Calculated properties

At the ωB97M-V/SMD//B3LYP-D4 level, the aqueous cleavage of the Ge-Ge bond of Ge(OH)3-GeH3 (a cluster model of germanium) by water (helped by H3PO4) (3 further explicit waters, etchant at 1 mol/L, associative path) (remark: this method missed its lab check) shows an electronic energy of the adduct (third intermediate) referenced to the infinitely separated reactants of -14.6 kJ/mol, an electronic energy of the fourth transition state relative to the separated reactants (Ge-Ge breaks and H transfer) of 103.7 kJ/mol, an electronic energy of the fourth intermediate relative to the separated reactants (with the bond broken and a new group on the center) of 99.4 kJ/mol, an electronic energy of the fifth transition state relative to the separated reactants (2 H transfers) of 103.0 kJ/mol and a product complex (PC) electronic energy relative to infinitely separated reactants of -31.8 kJ/mol.

At the ωB97M-V/SMD//B3LYP-D4 level, the reaction in which HF₂⁻, accompanied by NH₄⁺, splits the Si–N bond of the silicon nitride model fragment Si(OH)F₂-NHSiH₃ in an aqueous medium (associative mechanism, 3 additional explicit waters, preformed etchant complex at 1 mol/L) (remark: this method missed its lab check) shows an electronic energy of the adduct (third intermediate) referenced to the infinitely separated reactants of -99.8 kJ/mol, an electronic energy of the fourth transition state relative to the separated reactants (Si-N breaks and H transfer) of -70.5 kJ/mol and a product complex (PC) electronic energy relative to infinitely separated reactants of -122.5 kJ/mol.

According to ωB97M-V/SMD//B3LYP-D4, the aqueous cleavage of the Si-O bond of Si(NH2)(OH)2-OSiH3 (a cluster model of silicon oxynitride) by two HF (3 further explicit waters, etchant at 1 mol/L, its parts already together, associative path) (remark: this method missed its lab check) has an electronic energy of the adduct (third intermediate) referenced to the infinitely separated reactants of -115.4 kJ/mol, an electronic energy of the fourth transition state (Si–O bond breaking) with respect to the isolated reactants of -102.9 kJ/mol and a product complex (PC) electronic energy relative to infinitely separated reactants of -138.2 kJ/mol.

At the ωB97M-V/SMD//B3LYP-D4 level, water-induced Si–O bond scission in aqueous SiF₃-OSi(OH)₃ (a molecular model of SiO₂) (in neat water with 2 additional explicit waters, associative route) (remark: this method missed its lab check) shows an electronic energy of the adduct (third intermediate) referenced to the infinitely separated reactants of -38.5 kJ/mol, an electronic energy of the fourth transition state (Si–O bond breaking) with respect to the isolated reactants of -29.6 kJ/mol and a product complex (PC) electronic energy relative to infinitely separated reactants of -37.1 kJ/mol.

At the ωB97M-V/SMD//B3LYP-D4 level, water attack facilitated by NH₃(aq) on the SiN_x model cluster Si(NH₂)(OH)₂-NHSiH₃ with rupture of the Si–N bond (associative pathway, 3 additional explicit waters, etchant concentration 1 mol/L) (remark: this method missed its lab check) shows an electronic energy of the adduct (third intermediate) referenced to the infinitely separated reactants of -42.0 kJ/mol, a TS4 electronic energy for the H-transfer step referenced to the reactants at infinite separation of -32.7 kJ/mol, an electronic energy of INT4 (adduct) relative to the separated reactants of -55.9 kJ/mol, an electronic energy of the fifth transition state (Si–N bond breaking) relative to the isolated reactants of -52.8 kJ/mol and a product complex (PC) electronic energy relative to infinitely separated reactants of -70.2 kJ/mol.

At the ωB97M-V/SMD//B3LYP-D4 level, Si–N bond cleavage by H₃PO₄ together with H₃O⁺ in the silicon nitride cluster model Si(NHSiH₃)(NH₂)₂-NHSiH₃ in aqueous solution (associative mechanism, 3 additional explicit waters, preformed etchant complex at 1 mol/L) (remark: this method missed its lab check) shows an electronic energy of the adduct (third intermediate) referenced to the infinitely separated reactants of -155.5 kJ/mol, an electronic energy of the fourth transition state (Si–N bond breaking) with respect to the isolated reactants of -124.8 kJ/mol and a product complex (PC) electronic energy relative to infinitely separated reactants of -209.0 kJ/mol.

At the ωB97M-V/SMD//B3LYP-D4 level, the aqueous cleavage of the Si-N bond of Si(OSi(OH)3)(OH)2-NHSiH3 (a cluster model of nitride with silica on it) by F⁻ with NH4⁺ (associative mechanism, 3 additional explicit waters, preformed etchant complex at 1 mol/L) (remark: this method missed its lab check) shows an electronic energy of the adduct (third intermediate) referenced to the infinitely separated reactants of -59.5 kJ/mol, an electronic energy of the fourth transition state (Si–N bond breaking) with respect to the isolated reactants of -58.5 kJ/mol and a product complex (PC) electronic energy relative to infinitely separated reactants of -95.6 kJ/mol.